Relaxed structures from a DFT study of Ni substituting for Si at the coincidence interface of Si-terminated NiSi2(111) with N-terminated TiN(111)

They can include metastable forms and reference structures, such as a clean host or a free molecule. Learned potentials proposed many of the starting structures, and made any amorphous part.

A periodic cell (N48Ni37Si71Ti36), relaxed in r2SCAN with the first 45 atoms held:
192
Lattice="9.52 3.2978 0 -7.616 6.5957 0 -0.0159 -0.3525 24.9285" pbc="T T T"
Ti 0.306 1.656 19.233
Ti 2.287 3.661 19.218
Ti -0.454 4.377 19.205
Ti -3.348 4.911 19.335
Ti -6.318 5.461 19.349
Ti 3.211 0.944 19.36
Ti -2.504 2.222 19.355
Ti 8.033 2.756 19.421
Ti 5.094 3.204 19.421
Ti 4.212 5.913 19.357
Ti 1.45 6.527 19.365
Ti -1.447 7.036 19.392
N 1.895 2.041 20.399
N -0.888 2.814 20.391
N 1.159 4.834 20.39
N 4.813 1.485 20.456
N 6.697 3.858 20.46
N -1.688 5.34 20.525
N 0.177 7.631 20.457
N 0.099 0.089 20.561
N -3.789 3.319 20.61
N 3.753 4.257 20.557
N -4.71 5.871 20.609
N 3.059 7.093 20.62
Si -4.98 4.329 21.495
Si 1.004 1.163 21.707
Si -1.187 4.036 21.697
Si 2.369 4.491 21.696
Si 6.536 4.207 22.139
Si 0.58 7.601 22.135
Si -3.011 7.752 22.138
Ni -3.132 3.182 22.677
Ni -4.908 6.486 22.681
Ni 2.627 6.594 22.68
Ni 0.74 3.223 22.897
Ni 8.427 3.162 22.915
Ni 4.562 3.312 22.918
Ni -1.251 6.493 22.939
Si -1.142 2.089 23.432
Si 2.664 2.154 23.442
Si 0.696 5.419 23.445
Si 6.453 2.124 23.494
Si -3.08 5.336 23.52
Si 4.481 5.473 23.521
Si 2.723 8.744 23.526
Si -3.087 3.568 0.059
Si -4.928 6.842 0.059
Si 2.664 6.914 0.063
Si 0.757 3.572 0.181
Si 4.53 3.626 0.196
Si 8.419 3.586 0.196
Si -1.173 6.83 0.209
Ni 2.671 2.42 0.906
Ni -1.188 2.493 0.912
Ni 6.455 2.484 0.901
Ni 0.784 5.801 0.907
Ni -3.071 5.739 0.96
Ni 4.544 5.821 0.958
Ni 2.695 9.078 0.959
Si 2.656 4.651 1.64
Si 0.741 1.39 1.676
Si -4.958 4.689 1.73
Si -1.138 4.68 1.675
Si 6.45 4.686 1.681
Si -3.053 7.95 1.699
Si 0.759 7.989 1.667
Si 2.66 2.449 3.243
Si 0.754 5.776 3.236
Si -1.167 2.487 3.25
Si 6.45 2.484 3.251
Si -3.068 5.771 3.274
Si 4.569 5.804 3.264
Si 2.653 9.087 3.267
Ni 2.666 4.645 3.933
Ni 0.727 1.396 4.001
Ni -4.966 4.71 4.048
Ni -1.145 4.685 4.003
Ni 6.466 4.681 4.008
Ni -3.057 7.962 4.045
Ni 0.728 7.98 3.979
Si 2.642 6.856 4.708
Si -3.052 3.581 4.791
Si 0.752 3.581 4.787
Si 4.58 3.593 4.793
Si 8.36 3.585 4.808
Si -1.148 6.855 4.832
Si -5.01 6.911 4.852
Si 2.683 4.666 6.282
Si 0.724 7.941 6.334
Si -1.145 4.624 6.436
Si -5.001 4.74 6.371
Si 6.529 4.733 6.44
Si -3.069 7.986 6.39
Si 0.646 1.445 6.465
Ni 2.648 6.843 6.906
Ni -3.129 3.634 7.036
Ni 0.811 3.653 7.036
Ni 8.358 3.494 7.07
Ni 4.592 3.6 7.069
Ni -1.155 6.847 7.143
Ni -5.029 6.947 7.157
Si -3.105 5.826 7.845
Si 6.449 2.469 7.895
Si 2.672 2.578 7.935
Si 0.828 5.835 8.013
Si 4.46 5.812 7.962
Si 2.619 8.93 7.979
Ni -1.141 2.473 8.324
Si -3.015 3.69 9.286
Si 0.688 3.659 9.338
Ni 2.598 6.837 9.29
Si 8.282 3.592 9.396
Si 4.617 3.59 9.476
Si -1.289 6.88 9.555
Si -5.172 7.13 9.568
Ni 6.471 2.439 10.147
Ni -3.284 5.903 10.086
Ni 0.447 1.592 10.206
Ni 2.678 2.78 10.221
Ni 4.819 5.684 10.225
Si -5.139 4.582 10.314
Ni 0.455 5.706 10.269
Ni 2.439 9.033 10.293
Si -1.445 2.642 10.749
Si 4.547 1.528 11.204
Si 0.553 7.783 11.238
Si -1.523 5.01 11.332
Si 6.462 4.292 11.416
Si 2.315 3.78 12.214
Si 0.412 1.584 12.329
Si -6.195 5.457 12.334
Si 4.306 6.024 12.299
N 4.763 1.564 12.997
N -1.784 5.335 13.049
N 0.206 7.664 13.017
N 1.901 2.218 13.148
N 6.691 3.839 13.126
N 3.772 4.448 13.09
N 1.161 4.79 13.149
N 3.087 7.138 13.112
N 0.242 -0.008 13.165
N -0.765 2.547 13.245
N -3.84 3.175 13.283
N -4.79 5.959 13.257
Ti -0.178 5.963 14.118
Ti -3.087 6.494 14.135
Ti 6.424 2.079 14.162
Ti -2.157 3.706 14.221
Ti 3.628 2.634 14.348
Ti -1.273 0.977 14.368
Ti 0.686 3.274 14.448
Ti 5.473 4.809 14.411
Ti 1.621 8.183 14.378
Ti 1.734 0.523 14.527
Ti -4.939 4.349 14.516
Ti 2.595 5.474 14.462
N -0.57 4.355 15.531
N -1.485 7.06 15.453
N 3.33 1.014 15.586
N 0.382 1.576 15.633
N -2.474 2.109 15.586
N 7.986 2.661 15.573
N 5.167 3.177 15.577
N 2.329 3.776 15.603
N -3.353 4.875 15.565
N 1.327 6.558 15.574
N -6.274 5.443 15.655
N 4.2 5.966 15.659
Ti -1.817 5.432 16.744
Ti 4.848 1.558 16.82
Ti 2.013 2.133 16.84
Ti -0.882 2.664 16.815
Ti 1.034 4.914 16.804
Ti 0.104 7.636 16.818
Ti 0.086 -0.076 16.866
Ti -3.738 3.207 16.854
Ti 6.723 3.752 16.853
Ti 3.896 4.335 16.861
Ti -4.629 5.974 16.854
Ti 2.945 7.108 16.882
N 0.713 3.238 17.989
N -2.138 3.81 18.036
N 1.662 0.47 18.062
N -1.247 1.038 18.077
N 6.434 2.119 18.136
N 3.611 2.621 18.079
N -4.984 4.332 18.106
N 5.47 4.852 18.113
N 2.642 5.425 18.062
N -0.205 6.021 18.055
N -3.047 6.522 18.091
N 1.653 8.195 18.112

A periodic cell (N48Ni37Si71Ti36), relaxed in r2SCAN with the first 45 atoms held:
192
Lattice="9.52 3.2978 0 -7.616 6.5957 0 -0.0159 -0.3525 24.9285" pbc="T T T"
Ti 0.306 1.656 19.233
Ti 2.287 3.661 19.218
Ti -0.454 4.377 19.205
Ti -3.348 4.911 19.335
Ti -6.318 5.461 19.349
Ti 3.211 0.944 19.36
Ti -2.504 2.222 19.355
Ti 8.033 2.756 19.421
Ti 5.094 3.204 19.421
Ti 4.212 5.913 19.357
Ti 1.45 6.527 19.365
Ti -1.447 7.036 19.392
N 1.895 2.041 20.399
N -0.888 2.814 20.391
N 1.159 4.834 20.39
N 4.813 1.485 20.456
N 6.697 3.858 20.46
N -1.688 5.34 20.525
N 0.177 7.631 20.457
N 0.099 0.089 20.561
N -3.789 3.319 20.61
N 3.753 4.257 20.557
N -4.71 5.871 20.609
N 3.059 7.093 20.62
Si -4.98 4.329 21.495
Si 1.004 1.163 21.707
Si -1.187 4.036 21.697
Si 2.369 4.491 21.696
Si 6.536 4.207 22.139
Si 0.58 7.601 22.135
Si -3.011 7.752 22.138
Ni -3.132 3.182 22.677
Ni -4.908 6.486 22.681
Ni 2.627 6.594 22.68
Ni 0.74 3.223 22.897
Ni 8.427 3.162 22.915
Ni 4.562 3.312 22.918
Ni -1.251 6.493 22.939
Si -1.142 2.089 23.432
Si 2.664 2.154 23.442
Si 0.696 5.419 23.445
Si 6.453 2.124 23.494
Si -3.08 5.336 23.52
Si 4.481 5.473 23.521
Si 2.723 8.744 23.526
Si -3.11 3.575 0.059
Si -4.944 6.857 0.064
Si 2.651 6.918 0.062
Si 0.736 3.584 0.183
Si 4.518 3.629 0.197
Si 8.405 3.594 0.193
Si -1.19 6.835 0.214
Ni 2.653 2.445 0.917
Ni -1.22 2.503 0.907
Ni 6.453 2.493 0.904
Ni 0.77 5.809 0.916
Ni -3.099 5.746 0.969
Ni 4.522 5.817 0.959
Ni 2.677 9.084 0.958
Si 0.716 1.405 1.655
Si -4.987 4.681 1.731
Si -1.158 4.691 1.677
Si 2.637 4.673 1.678
Si 6.424 4.694 1.695
Si -3.064 7.967 1.688
Si 0.746 7.992 1.686
Si -1.21 2.506 3.243
Si 0.731 5.791 3.25
Si 2.638 2.486 3.251
Si 6.444 2.5 3.256
Si -3.108 5.779 3.28
Si 4.53 5.805 3.272
Si 2.621 9.091 3.264
Ni 0.69 1.42 3.96
Ni -5.019 4.69 4.049
Ni -1.176 4.704 4.001
Ni 2.636 4.683 4.006
Ni 6.424 4.694 4.037
Ni -3.061 7.991 4.017
Ni 0.716 7.982 4.015
Si -5.028 6.92 4.736
Si -3.089 3.605 4.793
Si 0.711 3.594 4.793
Si 4.541 3.598 4.836
Si 8.335 3.602 4.792
Si -1.18 6.87 4.844
Si 2.608 6.88 4.836
Si 0.611 1.461 6.39
Si -1.204 4.638 6.425
Si -5.07 4.728 6.373
Si 2.635 4.689 6.372
Si -3.098 8.013 6.365
Si 0.685 7.965 6.375
Si 6.481 4.749 6.46
Ni -5.048 6.956 6.934
Ni 8.318 3.525 7.049
Ni 0.761 3.639 7.049
Ni -3.174 3.671 7.039
Ni 4.523 3.593 7.135
Ni 2.575 6.889 7.142
Ni -1.215 6.862 7.157
Si 6.399 2.489 7.901
Si 4.504 5.795 7.885
Si -3.229 5.888 7.888
Si 2.59 2.435 8.019
Si 0.682 5.776 7.965
Si -6.86 5.864 7.999
Ni -1.216 2.497 8.327
Si 0.656 3.625 9.344
Si -3.047 3.723 9.307
Ni -5.169 6.935 9.332
Si 8.227 3.603 9.354
Si 4.537 3.661 9.591
Si 2.474 6.734 9.555
Si -1.204 6.917 9.558
Ni 0.419 1.543 10.14
Ni 4.583 5.908 10.136
Ni -3.111 5.951 10.133
Ni 6.43 2.476 10.152
Ni 2.625 2.694 10.301
Si -5.062 4.872 10.333
Ni 0.545 5.687 10.258
Ni 2.319 8.929 10.275
Si -1.451 2.641 10.729
Si 4.512 1.493 11.209
Si -1.45 4.998 11.34
Si 0.488 7.795 11.272
Si 6.497 4.288 11.432
Si 2.315 3.795 12.222
Si 0.45 1.579 12.284
Si -6.196 5.446 12.34
Si 4.298 6.022 12.285
N 4.77 1.568 13.001
N -1.763 5.328 13.05
N 0.197 7.662 13.037
N 0.26 -0.01 13.13
N 1.919 2.217 13.138
N 6.701 3.834 13.127
N 3.779 4.45 13.072
N 3.087 7.135 13.109
N -0.741 2.536 13.206
N 1.166 4.793 13.158
N -3.837 3.167 13.26
N -4.784 5.953 13.26
Ti -0.176 5.958 14.143
Ti -3.077 6.485 14.13
Ti 6.428 2.077 14.179
Ti -2.151 3.704 14.215
Ti 3.635 2.628 14.343
Ti -1.257 0.982 14.353
Ti 0.69 3.27 14.437
Ti 5.479 4.81 14.406
Ti 1.627 8.18 14.386
Ti 1.742 0.522 14.52
Ti -4.929 4.343 14.509
Ti 2.601 5.473 14.463
N -0.566 4.348 15.53
N -1.483 7.057 15.46
N 3.335 1.012 15.584
N 0.388 1.572 15.623
N -2.467 2.106 15.576
N 7.993 2.663 15.57
N 5.171 3.177 15.576
N 2.332 3.773 15.599
N -3.347 4.872 15.56
N -6.267 5.441 15.65
N 1.332 6.556 15.578
N 4.207 5.964 15.656
Ti -1.814 5.428 16.741
Ti 4.851 1.558 16.821
Ti 2.014 2.13 16.838
Ti -0.876 2.661 16.807
Ti -3.731 3.205 16.848
Ti 6.73 3.752 16.848
Ti 1.039 4.91 16.802
Ti -4.627 5.97 16.849
Ti 0.109 7.634 16.82
Ti 0.089 -0.078 16.862
Ti 3.902 4.332 16.858
Ti 2.949 7.104 16.879
N 0.714 3.236 17.988
N -2.136 3.808 18.034
N 1.665 0.468 18.06
N -1.244 1.038 18.076
N 6.436 2.12 18.135
N 3.612 2.621 18.078
N -4.98 4.33 18.104
N 5.473 4.851 18.111
N 2.643 5.424 18.061
N -0.203 6.02 18.055
N -3.045 6.52 18.09
N 1.656 8.194 18.111

A periodic cell (N48Ni37Si71Ti36), relaxed in r2SCAN with the first 45 atoms held:
192
Lattice="9.52 3.2978 0 -7.616 6.5957 0 -0.0159 -0.3525 24.9285" pbc="T T T"
Ti 0.306 1.656 19.233
Ti 2.287 3.661 19.218
Ti -0.454 4.377 19.205
Ti -3.348 4.911 19.335
Ti -6.318 5.461 19.349
Ti 3.211 0.944 19.36
Ti -2.504 2.222 19.355
Ti 8.033 2.756 19.421
Ti 5.094 3.204 19.421
Ti 4.212 5.913 19.357
Ti 1.45 6.527 19.365
Ti -1.447 7.036 19.392
N 1.895 2.041 20.399
N -0.888 2.814 20.391
N 1.159 4.834 20.39
N 4.813 1.485 20.456
N 6.697 3.858 20.46
N -1.688 5.34 20.525
N 0.177 7.631 20.457
N 0.099 0.089 20.561
N -3.789 3.319 20.61
N 3.753 4.257 20.557
N -4.71 5.871 20.609
N 3.059 7.093 20.62
Si -4.98 4.329 21.495
Si 1.004 1.163 21.707
Si -1.187 4.036 21.697
Si 2.369 4.491 21.696
Si 6.536 4.207 22.139
Si 0.58 7.601 22.135
Si -3.011 7.752 22.138
Ni -3.132 3.182 22.677
Ni -4.908 6.486 22.681
Ni 2.627 6.594 22.68
Ni 0.74 3.223 22.897
Ni 8.427 3.162 22.915
Ni 4.562 3.312 22.918
Ni -1.251 6.493 22.939
Si -1.142 2.089 23.432
Si 2.664 2.154 23.442
Si 0.696 5.419 23.445
Si 6.453 2.124 23.494
Si -3.08 5.336 23.52
Si 4.481 5.473 23.521
Si 2.723 8.744 23.526
Si -3.098 3.578 0.06
Si -4.936 6.859 0.061
Si 2.655 6.927 0.063
Si 0.747 3.588 0.182
Si 4.524 3.641 0.199
Si 8.412 3.598 0.196
Si -1.186 6.841 0.213
Ni 2.662 2.445 0.913
Ni -1.199 2.508 0.909
Ni 6.453 2.497 0.908
Ni 0.774 5.815 0.913
Ni -3.089 5.749 0.971
Ni 4.53 5.837 0.961
Ni 2.688 9.095 0.964
Si 0.732 1.409 1.673
Si -4.977 4.7 1.749
Si -1.15 4.696 1.677
Si 2.646 4.676 1.659
Si 6.435 4.705 1.677
Si -3.063 7.968 1.694
Si 0.756 8.001 1.676
Si -1.184 2.513 3.244
Si 2.646 2.487 3.248
Si 0.74 5.801 3.243
Si 6.444 2.508 3.256
Si -3.098 5.792 3.285
Si 4.542 5.834 3.271
Si 2.64 9.108 3.272
Ni 0.714 1.425 3.995
Ni -1.165 4.71 4.005
Ni 2.649 4.686 3.971
Ni 6.44 4.715 4.002
Ni -3.07 7.992 4.033
Ni 0.728 7.996 3.998
Ni -5 4.726 4.087
Si -3.072 3.609 4.795
Si 0.731 3.61 4.786
Si 4.564 3.617 4.795
Si 8.339 3.617 4.776
Si -5.022 6.944 4.838
Si -1.168 6.882 4.817
Si 2.621 6.884 4.798
Si 2.659 4.706 6.323
Si 0.706 7.976 6.348
Si 0.621 1.48 6.447
Si -1.186 4.65 6.426
Si -5.047 4.765 6.407
Si 6.499 4.777 6.426
Si -3.097 8.022 6.378
Ni 8.31 3.542 7.025
Ni -3.16 3.683 7.049
Ni 0.779 3.674 7.037
Ni 4.572 3.626 7.073
Ni -1.191 6.888 7.115
Ni 2.604 6.871 7.087
Ni -5.048 6.988 7.136
Si 6.422 2.505 7.902
Si 2.65 2.599 7.944
Si 0.699 5.808 7.949
Si 4.518 5.801 7.897
Si -3.132 5.877 7.861
Si 2.58 9.079 7.888
Ni -1.183 2.522 8.319
Si -3.113 3.745 9.328
Si 8.262 3.632 9.352
Si 0.662 3.67 9.352
Si 4.59 3.657 9.524
Si 2.514 6.81 9.523
Si -1.249 6.94 9.536
Si -5.182 7.124 9.57
Ni -3.216 5.992 10.097
Ni 2.44 9.009 10.111
Ni 0.413 1.607 10.191
Ni 6.464 2.493 10.161
Ni 2.66 2.768 10.23
Ni 0.543 5.763 10.229
Ni 4.583 5.849 10.163
Si -5.051 4.791 10.637
Si -1.471 2.692 10.724
Si 4.561 1.554 11.238
Si -1.485 5.053 11.34
Si 0.541 7.84 11.27
Si 6.481 4.317 11.442
Si 2.302 3.748 12.233
Si 0.382 1.57 12.319
Si 4.248 5.983 12.315
Ni -6.212 5.456 12.366
N 4.792 1.59 13.027
N 0.183 7.659 13.023
N 1.89 2.198 13.146
N 6.687 3.846 13.141
N 3.777 4.385 13.101
N -1.751 5.34 13.065
N 0.123 0.068 13.208
N -0.779 2.579 13.248
N -3.85 3.154 13.249
N 1.155 4.762 13.174
N 3.04 6.967 13.198
N -4.659 5.999 13.308
Ti -0.162 5.949 14.142
Ti -3.077 6.488 14.146
Ti 6.44 2.088 14.181
Ti -2.167 3.711 14.217
Ti 1.693 8.188 14.253
Ti 1.742 0.474 14.411
Ti -1.26 0.987 14.37
Ti 3.627 2.627 14.364
Ti -4.966 4.375 14.407
Ti 5.466 4.811 14.424
Ti 0.677 3.255 14.463
Ti 2.597 5.449 14.475
N -0.571 4.35 15.541
N -1.472 7.063 15.481
N 3.313 1.014 15.594
N 0.395 1.571 15.639
N -2.476 2.115 15.589
N 8.008 2.653 15.553
N 5.171 3.172 15.583
N 2.332 3.755 15.618
N -3.361 4.858 15.566
N -6.264 5.438 15.616
N 1.339 6.565 15.557
N 4.21 5.965 15.667
Ti 0.085 -0.08 16.844
Ti 4.866 1.552 16.833
Ti 2.009 2.125 16.847
Ti -0.894 2.674 16.826
Ti 1.037 4.898 16.814
Ti -1.803 5.441 16.757
Ti -4.627 5.966 16.841
Ti 0.121 7.636 16.828
Ti -3.738 3.204 16.858
Ti 6.716 3.761 16.86
Ti 3.898 4.305 16.878
Ti 2.949 7.101 16.863
N 0.711 3.227 17.992
N -2.145 3.812 18.036
N 1.66 0.459 18.055
N -1.243 1.036 18.075
N 6.443 2.12 18.135
N 3.608 2.608 18.081
N -4.988 4.333 18.102
N 5.468 4.857 18.115
N 2.644 5.423 18.061
N -0.196 6.022 18.055
N -3.049 6.519 18.09
N 1.667 8.194 18.109

A slab (N48Ni37Si71Ti36), relaxed in r2SCAN with the first 45 atoms held:
192
Lattice="9.52 3.2978 0 -7.616 6.5957 0 0 0 37.05" pbc="T T F"
Ti 0.306 1.656 12.431
Ti 2.287 3.661 12.417
Ti -0.454 4.377 12.404
Ti -3.348 4.911 12.533
Ti 3.202 8.759 12.548
Ti -2.504 2.222 12.554
Ti 5.094 3.204 12.62
Ti 4.212 5.913 12.556
Ti 1.45 6.527 12.563
Ti -1.447 7.036 12.591
Ti -4.405 7.54 12.559
Ti 0.417 9.352 12.62
N 1.895 2.041 13.598
N -0.888 2.814 13.59
N 1.159 4.834 13.589
N 6.697 3.858 13.659
N -1.688 5.34 13.724
N 0.177 7.631 13.656
N -2.803 8.081 13.655
N 0.099 0.089 13.759
N -3.789 3.319 13.809
N 3.753 4.257 13.755
N -4.71 5.871 13.808
N 3.059 7.093 13.819
Si -4.98 4.329 14.694
Si 1.004 1.163 14.906
Si -1.187 4.036 14.895
Si 2.369 4.491 14.895
Si 6.536 4.207 15.338
Si 0.58 7.601 15.334
Si -3.011 7.752 15.336
Ni -3.132 3.182 15.876
Ni -4.908 6.486 15.88
Ni 2.627 6.594 15.879
Ni 0.74 3.223 16.095
Ni 8.427 3.162 16.114
Ni 4.562 3.312 16.117
Ni -1.251 6.493 16.138
Si -1.142 2.089 16.631
Si 2.664 2.154 16.641
Si 0.696 5.419 16.644
Si -3.08 5.336 16.718
Si 4.481 5.473 16.72
Si -1.163 8.72 16.693
Si 2.723 8.744 16.725
N 1.996 2.124 6.501
N -0.874 2.677 6.5
N -3.728 3.229 6.519
N 6.744 3.774 6.528
N 3.9 4.327 6.516
N 1.041 4.886 6.5
N -1.82 5.434 6.512
N -4.672 5.974 6.518
N 2.944 7.082 6.52
N 0.085 7.636 6.527
N -2.762 8.175 6.526
N 1.986 9.821 6.516
Ti -1.184 1.028 7.331
Ti 3.579 2.681 7.33
Ti 0.721 3.23 7.298
Ti -2.134 3.782 7.318
Ti -4.992 4.329 7.335
Ti 5.485 4.878 7.343
Ti 2.627 5.426 7.323
Ti -0.233 5.98 7.326
Ti -3.09 6.533 7.337
Ti -5.947 7.078 7.322
Ti 1.67 8.173 7.343
Ti -1.184 8.726 7.362
N 0.393 1.575 8.839
N 2.318 3.772 8.839
N -0.547 4.34 8.835
N 5.162 3.218 8.886
N -3.403 4.881 8.879
N -6.265 5.43 8.883
N 7.048 5.429 8.867
N 4.211 5.973 8.883
N 1.366 6.543 8.866
N -1.489 7.083 8.881
N -4.349 7.61 8.866
N 0.394 9.285 8.886
Ti 1.992 2.111 9.978
Ti -0.881 2.685 9.974
Ti 3.898 4.327 10.014
Ti 1.054 4.89 9.973
Ti -1.818 5.434 9.998
Ti -4.674 5.966 10.036
Ti -7.534 6.525 10.014
Ti 5.785 6.53 10.035
Ti 2.951 7.086 10.043
Ti 6.732 3.783 10.067
Ti 0.102 7.642 10.062
Ti -2.767 8.16 10.06
N 0.719 3.228 11.178
N -2.138 3.797 11.239
N 2.64 5.42 11.249
N -5.958 7.066 11.249
N 3.586 2.629 11.268
N -4.992 4.328 11.297
N 8.289 4.347 11.269
N 5.463 4.866 11.301
N -0.192 6.013 11.259
N -3.068 6.52 11.29
N 1.669 8.198 11.3
N -1.183 8.73 11.346
Si -3.102 3.207 18.185
Si -4.94 6.486 18.189
Si 2.656 6.559 18.192
Si 0.745 3.22 18.309
Si 8.415 3.229 18.322
Si 4.518 3.265 18.324
Si -1.183 6.472 18.338
Ni -1.199 2.14 19.038
Ni 2.654 2.069 19.038
Ni 0.777 5.448 19.04
Ni -1.16 8.727 19.018
Ni -3.085 5.375 19.087
Ni 4.529 5.456 19.088
Ni 2.687 8.725 19.101
Si 0.728 1.038 19.814
Si -1.145 4.326 19.806
Si 2.643 4.299 19.789
Si 6.44 4.332 19.809
Si -3.056 7.596 19.8
Si 0.751 7.633 19.808
Si -4.971 4.321 19.86
Si -1.173 2.134 21.376
Si 2.651 2.096 21.369
Si -3.076 5.401 21.394
Si 0.754 5.42 21.369
Si 4.555 5.433 21.393
Si -1.158 8.725 21.364
Si 2.648 8.723 21.406
Ni -1.143 4.334 22.136
Ni 2.654 4.286 22.105
Ni 6.461 4.325 22.143
Ni -3.043 7.607 22.119
Ni 0.725 7.62 22.138
Ni 0.719 1.042 22.153
Ni -4.976 4.321 22.185
Si -3.041 3.222 22.929
Si 4.579 3.216 22.911
Si 8.352 3.227 22.947
Si -4.983 6.546 22.898
Si 2.631 6.496 22.883
Si 0.732 3.227 22.958
Si -1.163 6.498 22.964
Si 2.663 4.297 24.448
Si -4.99 4.34 24.484
Si -3.055 7.623 24.458
Si 0.703 7.579 24.479
Si 0.637 1.09 24.585
Si -1.154 4.262 24.564
Si 6.544 4.36 24.555
Ni 8.345 3.124 25.231
Ni 4.592 3.214 25.191
Ni -3.102 3.264 25.191
Ni 2.61 6.478 25.152
Ni -4.979 6.578 25.159
Ni 0.792 3.285 25.257
Ni -1.201 6.502 25.279
Si 4.542 5.421 25.919
Si 2.67 8.674 25.931
Si 2.666 2.168 26.006
Si -3.119 5.426 26.056
Si 0.717 5.438 26.072
Si -1.176 8.707 26.07
Ni -1.148 2.075 26.561
Si -5.059 6.628 27.44
Si -3.017 3.199 27.515
Si 2.599 6.441 27.532
Si 0.663 3.186 27.64
Si 4.546 3.225 27.552
Si 8.398 3.17 27.567
Si -1.216 6.583 27.66
Ni 4.554 5.447 28.116
Ni 2.736 8.547 28.151
Ni 2.684 2.202 28.27
Ni -3.098 5.402 28.338
Ni 0.68 5.437 28.372
Ni -1.182 8.766 28.385
Ni 0.529 1.045 28.612
Si -1.331 2.074 29.06
Si -1.207 4.43 29.114
Si 2.662 4.379 29.108
Si -3.116 7.639 29.12
Si 0.787 7.687 29.16
Si 4.593 7.455 29.289
Si 6.114 4.254 29.387
Ni -5.045 6.376 29.61
Si 2.257 9.376 30.287
Si 4.34 5.36 30.557
